KNbS2 (space group P63/mmc), (0001) surface by r²SCAN => ionization potential (IP) 2.16 eV
YRbGeO₄(100) slab (space group Pnma, No. 62) by r²SCAN+rVV10 => ionization potential (IP) 4.34 eV
Ga2S3 (space group I41/amd), (001) surface by r²SCAN => ionization potential (IP) 6.06 eV
Na3AlO2(O2) (space group Imma), (121) surface by r²SCAN => ionization potential (IP) 3.63 eV
WTl₂O₄(101̄) slab (space group P1̄, No. 2) by r²SCAN+rVV10 => ionization potential (IP) 5.59 eV
BiLaSr₄Te₄(310) slab (space group I4/m, No. 87) by r²SCAN+rVV10 => ionization potential (IP) 3.88 eV
MgNa₂Si(0001) slab (space group P6₃/mmc, No. 194) by r²SCAN => ionization potential (IP) 2.12 eV
PtSr₂O₃(001) slab (space group Imm2, No. 44) by r²SCAN+rVV10 => ionization potential (IP) 2.49 eV
SrAgCuSiTe4 (space group I-4), (100) surface by r²SCAN => ionization potential (IP) 4.84 eV
RaO₂(001) slab (space group I4/mmm, No. 139) by r²SCAN+rVV10 => ionization potential (IP) 4.40 eV
NaCrF6 (space group P42/mcm), (102) surface by r²SCAN+U+rVV10 => ionization potential (IP) 8.72 eV
CsLa3SnTe3 (space group P21/m), (001) surface by r²SCAN+rVV10 => ionization potential (IP) 1.02 eV